Computed values

r2SCAN ΔSCF on r2SCAN+rVV10 geometries gives a surface Al atom (bonded to 3 O, and to N of the adsorbate; 0.3 Å above the adsorbate-free surface's top heavy atom) beside intact adsorbed aniline on bare α-Al2O3(0001) (coverage 0.73 per nm²) an E_B(Al 2p3/2) − E_B(substrate Al 2p3/2) of -0.26 eV, an initial-state Al 2p3/2 chemical shift referenced to the substrate signal of -0.58 eV and an Al 2p3/2 XPS shift due to final-state effects, measured from the substrate's own peak of 0.32 eV.